Calculated properties

orthorhombic Bi2 Cs7 Nb1 Sb2 [Pmn21, #31], temperature: 300 | Boltzmann equation in r2SCAN+rVV10 | mean lattice thermal conductivity at 300 K by the Boltzmann equation in r2SCAN 0.21 W/(m K) | lattice thermal conductivity in its worst direction at 300 K by the Boltzmann equation in r2SCAN 0.21 W/(m K) | ratio of the best direction's lattice thermal conductivity to the worst's at 300 K by the Boltzmann equation in r2SCAN 1.05 | mean width of the phonons, as a share of their frequency, in r2SCAN with dispersion forces at 300 K 5.1 % | share of the lattice thermal conductivity that is tunnelling between modes in r2SCAN with dispersion forces at 300 K 42 %
Pb5Cu2Se6 [C2/m] | HSE06 hybrid DFT | computed band gap 0.59 eV
monoclinic Bi2 Ge3 Se6 [P21, #4] | r2SCAN+D4 | formation energy -0.28 eV/atom
rhombohedral As3 Te4 [R-3m, #166] | vdW-DF-cx | density 6.58 g/cm³ | energy above competing phases 45 meV/atom | states at Fermi level 0.50 per eV per atom
monoclinic Co1 Cs4 O6 Ti1 [C2/m, #12], temperature: 300 | r2SCAN+U | share of the heat-carrying phonons' scattering that is by four-phonon collisions at 300 K by the Boltzmann equation in r2SCAN+U 17.7 % | free path beyond which half of the heat is carried at 300 K by the Boltzmann equation in r2SCAN+U 8.6 nm
trigonal Al2 Ba3 Ge4 [P31m, #157] | r2SCAN meta-GGA | volume 28.3 Å³/atom
triclinic As3 Hg4 P5 [P1, #1], temperature: 600, bands: hse06, carriers: holes, doping: 19 | r2SCAN's bands fitted to HSE06's (with spin-orbit coupling) | band gap of the bands used, in HSE06 with spin-orbit coupling 1.38 eV
tetragonal Cr1 Ir1 O6 Te1 [P42nm, #102] | HSE06 hybrid DFT | volume 10.7 Å³/atom
cubic dysprosia (Dy2O3) [Ia-3, #206], temperature: 300 | Boltzmann equation in PET-OMat, on a structure that the potential relaxed and DFT didn't | share of the lattice thermal conductivity that is tunnelling between modes at 300 K by the Boltzmann equation in a learned potential 8.00 % | share of the heat-carrying phonons' scattering that is by four-phonon collisions at 300 K by the Boltzmann equation in a learned potential 3.0 % | free path beyond which half of the heat is carried at 300 K by the Boltzmann equation in a learned potential 138.9 nm | lattice thermal conductivity along a at 300 K by the Boltzmann equation in a learned potential 10.68 W/(m K) | lattice thermal conductivity along b at 300 K by the Boltzmann equation in a learned potential 10.68 W/(m K) | lattice thermal conductivity along c at 300 K by the Boltzmann equation in a learned potential 10.68 W/(m K)
tetragonal Hg1 Se2 Zn1 [I-42d, #122] | HSE06 hybrid DFT | formation energy -0.59 eV/atom
trigonal Cs3 In1 O8 V2(0001) slab [P-3m1, #164] | r2SCAN meta-GGA | surface energy 0.27 J/m2
triclinic Cs4 Cu1 F22 Ta3 [P-1, #2] | r2SCAN+rVV10 | shear modulus 6 GPa | Young's modulus 16 GPa